Calculated properties

Formula  Space group  Case  Theory  Remark  Result  experiment
YRu2Si2  I4/mmm  Ca substituting for Y, 1 in 5  DFT-r2SCAN  -  density of states within about 0.4 eV of the Fermi energy 0.444 states/eV per atom  -
BaCd2P2  P-3m1  -  SevenNet-0 (machine-learned potential)  -  formation energy per atom -0.6 eV/atom  -
AgAl  P-6m2  (11-20) surface, 8.8 Å film  DFT-PBE  -  vacuum work function 4.1 eV  -
Sr2ZrTiO6  I4/m  (100) surface, 5.6 Å film  B3LYP  -  electron affinity (EA) 1.2 eV  -
NiCu4  C2/m  -  MEAM (force field)  -  bulk modulus K 151 GPa  -
Cd2Zn3Se2Te3  R3m  -  DFT-PBE  -  stiffness matrix element C33 82.59 GPa; stiffness matrix element C44 15.49 GPa  -
silicon(IV) oxide (010)  Pna21  10.6-Å-thick slab  HSE06@PBE  -  electron affinity (EA) 3.8 eV  SiO2 (phase not stated): electron affinity = 0.9 eV
Al2NP  P3m1  neutral V_P center, -2% biaxial strain in the (0001) plane of the ordered structure, 36-atom supercell, referenced to the pure elements  DFT-PBEsol  -  formation energy 0.6 eV  -
Zn2Al5  C2/m  Ge substituting for Al (next to 6 Al and 6 Zn), 10% Ge  DFT-PBE  -  density of states within about 0.4 eV of the Fermi energy 0.370 states/eV per atom  -
chalcopyrite-type zinc tin antimonide (110)  -  8.9-Å-thick slab  PBE+D3  doubtful: it includes the strain energy of another functional's geometry  surface energy σ 0.6 J m-2  -
HfPtGe2 (100)  Pmn21  7.7-Å-thick slab  DFT-PBEsol  -  density of states within about 0.2 eV of the Fermi energy 0.672 states/eV per atom  -
Mg2Cd2ZnHgTe6  C2  -  PET-MAD-S 1.6 (machine-learned potential)  -  S-wave velocity of the polycrystalline material 1.646 km/s; θD from the mean sound velocity 170.4 K  -